Computed values

| formula | symmetry | case | functional | remark | E_form [eV] |
|---|---|---|---|---|---|
| monoclinic Al₂NbO₈Ta | Cm | neutral He in an interstitial position (Heᵢ), vs. pure elements, 36 atoms/cell | MACE-MPA-0 (machine-learned potential) | - | 0.22 |
| tetragonal InPd₆Ti | P4/mmm | neutral Pd vacancy (V(Pd)) (next to 2 In, 8 Pd and 2 Ti), vs. pure elements, 32 atoms/cell | rMS-RPBEl | doubtful: it includes the strain energy of another functional's geometry | 1.83 |